Calculated properties

At the r²SCAN level, Y8CP3S3 (space group R-3m) shows a states at the Fermi level of 0.36 per eV per atom. According to r²SCAN+rVV10, Bi3Te4 (space group C2/m) has a states at the Fermi level of 0.38 per eV per atom. At the r²SCAN level, Sc3MgS (space group Pm-3m) shows a states at the Fermi level of 0.59 per eV per atom. According to r²SCAN, Sr3AgZn3 (space group C2/m) has a states at the Fermi level of 0.72 per eV per atom. At the r²SCAN level, SrCaRhCu (space group Amm2) shows a states at the Fermi level of 0.36 per eV per atom. According to r²SCAN, TiCu3Ga (space group Cmcm) has a states at the Fermi level of 0.38 per eV per atom. At the r²SCAN level, CoPd3 (space group I4/mmm) shows a states at the Fermi level of 0.94 per eV per atom. At the r²SCAN level, CoIrGa2 (space group Fm-3m) shows a states at the Fermi level of 0.25 per eV per atom. According to r²SCAN+rVV10, PtIrS4 (space group C2/m) has a states at the Fermi level of 0.35 per eV per atom. According to r²SCAN, Ca2RhZn3 (space group R-3m) has a states at the Fermi level of 0.56 per eV per atom. At the r²SCAN level, Ni3RhIr2 (space group Fddd) shows a states at the Fermi level of 1.13 per eV per atom. At the r²SCAN level, CuAu6In (space group P4/mmm) shows a states at the Fermi level of 0.30 per eV per atom. According to r²SCAN, TiZn2Si (space group P4/mmm) has a states at the Fermi level of 0.26 per eV per atom. According to r²SCAN+rVV10, AgSb2Se4 (space group C2/m) has a states at the Fermi level of 0.35 per eV per atom. According to r²SCAN, La2YRh4Sb3 (space group P-4m2) has a states at the Fermi level of 0.61 per eV per atom. At the r²SCAN level, LaAu2Al (space group Pnma) shows a states at the Fermi level of 0.61 per eV per atom.